[r2SCAN] amorphous In-Ga-Zn oxide (In:Ga:Zn = 1:1:2), O atom (bonded to 1 In and 3 Zn; 2.81 Å from the defect) at an O vacancy with one H 4.8 Å away (charge -1; as H on metal; the missing O was bonded to 1 In and 2 Zn; the metals nearest to the vacant site are In at 1.4 Å, Zn at 2.0 Å, Zn at 2.5 Å, Zn at 3.1 Å and Zn at 3.3 Å) (remark: such values missed their lab check; a learned potential made the glass; metals trap two of the electrons, and in HSE06 such forms are almost never as stable as charge +1; the sign means little, as η is near 1): quadrupole coupling C_Q of ¹⁷O = 1.60 MHz, field-gradient asymmetry η = 0.93
[r²SCAN ΔSCF on r²SCAN+rVV10 geometries] amorphous InGaZnO4 with 6.9 OH groups/nm², surface O atom (bonded to Ga, and to Ti of the adsorbate; 0.4 Å below the adsorbate-free surface's top heavy atom) beside the adsorbed product of the step O-TiCl3* + H2O → O-TiCl2(OH)* + HCl (earlier: TiCl4 binds at O-H and loses Cl as HCl), coverage 0.86 per nm² (remark: its lab check passed, but had no case like this; one small patch, and a learned potential made the glass; the surface is metastable, as it has a lower form; the product may have lower forms): core-level O 1s binding energy (from the vacuum level of the adsorbate-free surface, calibrated to one measured line) = 535.74 eV, core-level O 1s binding-energy shift (relative to the substrate's own line) = 1.19 eV, initial-state part of the O 1s shift (relative to the substrate's own line) = 0.93 eV, final-state (screening) part of the O 1s shift (relative to the substrate's own line) = 0.26 eV
[RPBE on r²SCAN geometries] Sb on Nb's site in amorphous Ni60Nb40, mean over sites (remark: not checked against measurements; a learned potential made the glass; only 2 sites gave a value): substitution energy (against bulk Sb and bulk Nb) = 0.06 eV
[r²SCAN molecular dynamics] structurally rearranged model of a-Si3N4 with F and NH species, one impact of a neutral 15 eV Ar atom, incident along the normal, aimed at a point 0.1 Å from the middle of the widest gap between the top atoms, on a line that passes 0.24 Å from H 1.7 Å below the top and 0.37 Å from N 2.5 Å below the top, slab at 0 K (remark: not checked against measurements; the total energy wasn't well conserved; one trajectory, not a mean; a learned potential made the glass): kinetic energy of the reflected Ar = 1.66 eV, share of its energy that the reflected Ar keeps = 11.1 %
[optB88-vdW//rev-vdW-DF2] the reaction Ni(tmeda)(C2H5)Cl* + H* → Ni(tmeda)Cl* + C2H6* on Ni(111), tmeda: tetramethylethylenediamine (remark: the same calculation in rev-vdW-DF2 missed its lab check; the barrier may be far too high, as the path may not begin at the reactant's lowest pose; only an estimate, as no saddle converged; further bonds break past the saddle): activation barrier from the separately adsorbed reactants = 0.54 eV
[PBE0-D3(BJ)//ωB97X-D3(BJ)] the reactant complex of the gas-phase protolysis Mo(CH3O)2Cl2 + CH3OH → Mo(CH3O)3Cl + HCl, triplet (remark: not checked against measurements): enthalpy at 298 K relative to the separated reactants = -85.0 kJ/mol
[PBEsol on HSE06 geometries] HfO2 (space group Pca21), Sc on Hf's site next to Ti on Hf's site, charge 0, spin 1/2, about C1 symmetry, nucleus: Hf with 7 O at 2.02 to 2.30 Å, 2.3 Å from the atom with the most spin (remark: a lower, rearranged state exists; the electron may be partly the host's own): net spin on the atom (in its Voronoi cell) = -0.008 electrons
[transition-state theory on rev-vdW-DF2 with r²SCAN+rVV10's prefactor] single Re adatom on Cl-terminated Si(111) (one Cl per surface Si atom) (remark: the same calculation in r2SCAN+rVV10 missed its lab check on barriers; it has partly or wholly broken a bond of the surface; assumes that the spin changes freely along the path): rate per path of hopping in the easiest direction (25 °C) = 0.00069 s⁻¹, rate per path of hopping in the easiest direction (100 °C) = 1.0 s⁻¹, rate per path of hopping in the easiest direction (250 °C) = 4200 s⁻¹, rate per path of hopping in the easiest direction (400 °C) = 430000 s⁻¹